Simulation summary

[r2SCAN] LiCu3Si (space group Fm-3m): formation energy = -0.1 eV per atom
[r2SCAN+U] AgMnP₂O₈ (space group C2/m): formation energy = -1.9 eV per atom